When monoclinic ordered Cu<sub>2</sub>GeTe<sub>0.5</sub>S<sub>0.5</sub>Se<sub>2</sub> (space group Cm) (1 + 1 superlattice) is calculated with PET-OMat-S (machine-learned potential), the Voigt–Reuss–Hill shear modulus is 23.34 GPa, the Hill-averaged Young's modulus is 61.83 GPa, the maximum zone-centre vibrational frequency of the computational cell is 267.3 cm-1, the Poisson's ratio (Voigt–Reuss–Hill average) is 0.324, the polycrystalline longitudinal sound velocity is 4.083 km s⁻¹ and the transverse sound velocity v<sub>t</sub> of the polycrystalline aggregate is 2.082 km s⁻¹.
When Sr2Ag2Bi2Se3S3 (space group Pm) (1 + 1 superlattice) is calculated with SevenNet-0+D3(BJ) (machine-learned potential), the Voigt–Reuss–Hill shear modulus is 16.18 GPa, the Hill-averaged Young's modulus is 42.83 GPa, the maximum zone-centre vibrational frequency of the computational cell is 236.7 cm-1, the Poisson's ratio (Voigt–Reuss–Hill average) is 0.324, the polycrystalline longitudinal sound velocity is 3.142 km s⁻¹ and the transverse sound velocity v<sub>t</sub> of the polycrystalline aggregate is 1.605 km s⁻¹.
We ran SevenNet-0 (machine-learned potential) on Zr3Ru2Ir (space group P4/mmm) and found that its Voigt–Reuss–Hill shear modulus is 20.26 GPa, its Hill-averaged Young's modulus is 58.65 GPa, its elastic modulus C<sub>11</sub> is 196.4 GPa, its elastic modulus C<sub>12</sub> is 177.9 GPa, its elastic modulus C<sub>13</sub> is 180.6 GPa and its elastic modulus C<sub>33</sub> is 197.7 GPa.
We ran PET-OMat-S (machine-learned potential) on orthorhombic In<sub>2</sub>Al<sub>2</sub>PNSb<sub>2</sub> (space group Pmm2) (1 + 1 superlattice) and found that its Voigt–Reuss–Hill shear modulus is 21.79 GPa, its Hill-averaged Young's modulus is 58.34 GPa, its maximum zone-centre vibrational frequency of the computational cell is 383.6 cm-1, its Poisson's ratio (Voigt–Reuss–Hill average) is 0.339, its polycrystalline longitudinal sound velocity is 4.287 km s⁻¹ and its transverse sound velocity v<sub>t</sub> of the polycrystalline aggregate is 2.118 km s⁻¹.
When orthorhombic CsAg<sub>2</sub>IBrCl (space group Pmmn) (2 + 2 superlattice) is calculated with SevenNet-l3i5 (machine-learned potential), the Voigt–Reuss–Hill shear modulus is 3.36 GPa, the Hill-averaged Young's modulus is 8.73 GPa, the Poisson's ratio (Voigt–Reuss–Hill average) is 0.301, the polycrystalline longitudinal sound velocity is 1.673 km s⁻¹, the transverse sound velocity v<sub>t</sub> of the polycrystalline aggregate is 0.892 km s⁻¹ and the Debye temperature from elastic constants is 87.65 K.
When trigonal Cu<sub>2</sub>Zn<sub>2</sub>Ge (space group P-3m1) is calculated with MACE-MPA-0 (machine-learned potential), the Voigt–Reuss–Hill shear modulus is 26.46 GPa, the Hill-averaged Young's modulus is 72.08 GPa, the elastic modulus C<sub>11</sub> is 131.4 GPa, the elastic modulus C<sub>12</sub> is 76.73 GPa, the elastic modulus C<sub>13</sub> is 51.39 GPa and the elastic modulus C<sub>33</sub> is 160.2 GPa.
When orthorhombic MgAsP (space group C222) (2 + 2 superlattice) is calculated with HSE06, the Voigt–Reuss–Hill shear modulus is 22.45 GPa, the Hill-averaged Young's modulus is 57.87 GPa, the Poisson's ratio (Voigt–Reuss–Hill average) is 0.289, the polycrystalline longitudinal sound velocity is 4.880 km s⁻¹, the transverse sound velocity v<sub>t</sub> of the polycrystalline aggregate is 2.659 km s⁻¹ and the Debye temperature from elastic constants is 311.9 K.
When orthorhombic MgZrCo<sub>2</sub>Ni<sub>2</sub> (space group Imm2) (1 + 1 superlattice) is calculated with r2SCAN (remark: doubtful), the Voigt–Reuss–Hill shear modulus is 56.36 GPa, the Hill-averaged Young's modulus is 150.1 GPa, the maximum zone-centre vibrational frequency of the computational cell is 338.1 cm-1, the atomic orbital magnetic moment (most magnetic element) is 0.074 μ_B, the Poisson's ratio (Voigt–Reuss–Hill average) is 0.332 and the polycrystalline longitudinal sound velocity is 5.534 km s⁻¹.